DFT results

formula & space group & theory & bulk modulus [GPa] \\
\hline
Co5Ir & C2/m & DFT (PBEsol) & 244 \\